Computed values

| compound | symmetry | case | method | remark | E_form [eV] |
|---|---|---|---|---|---|
| Pb8STe7 | #2 | neutral tellurium-on-lead antisite defect (site 4 of 4), 32-atom cell, μi = μi(pure element) | HSE | - | 1.85 |
| Ca2Rh3P | #166 | neutral rhodium-on-calcium antisite defect, 24-atom cell, μi = μi(pure element) | GGA-PBEsol | - | 2.16 |
| BaZnS2O8 | #147 | neutral interstitial sulfur, 36-atom cell, μi = μi(pure element) | r²SCAN | - | 3.59 |
| Pt5InGe | #123 | neutral platinum-site vacancy (12-fold site), 28-atom cell, μi = μi(pure element) | GGA-PBEsol | - | 0.73 |
| Na2In2SiS6 | #9 | neutral interstitial sulfur, 44-atom cell, μi = μi(pure element) | rev-vdW-DF2 | doubtful: it includes the strain energy of another functional's geometry | 0.75 |
| YAl6 | #125 | neutral oxygen interstitial defect, aluminum-rich, 28 atoms/cell | vdW-DF-C09 | doubtful: it includes the strain energy of another functional's geometry | -3.75 |
| CoPt6Sn | #123 | neutral platinum-site vacancy (next to 2 Co, 8 Pt and 2 Sn), 32-atom cell, μi = μi(pure element) | SevenNet-l3i5 (machine-learned potential) | - | 0.83 |
| Sn2Ge3SSe4 | #8 | neutral germanium-site vacancy (site 1 of 3), 30-atom cell, μi = μi(pure element) | r²SCAN | doubtful: it relaxed to a cell whose proportions differ from the given one's by over 8% | 0.20 |